Calculated properties

the reaction CuI* → Cu* + I* on Al-terminated θ-CuAl2(001) precovered with 6.2 C2H5 per nm², 1.46 nm² cell
functional: r²SCAN+rVV10//rev-vdW-DF2
remark: the same calculation in rev-vdW-DF2 missed its lab check on clean surfaces' barriers; the surface itself rearranges; the layer rearranges into a higher form than its reference, and a lower one may exist; the layer has a lower arrangement that the search missed; the barrier may be too high, as the path starts above the reactants' lowest state; the saddle has no imaginary mode on a rigid slab
E_TS − E_IS, with the adsorbed reactant as initial state: 0.73 eV

anatase TiO2 supercell of 16 formula units containing 4 V substituted for Ti and 1 Ti vacancy, lowest arrangement found, stress-free, space group C2
functional: DD-PBE0 on r²SCAN+rVV10 geometries
remark: not checked against measurements
computed E_gap: 3.1 eV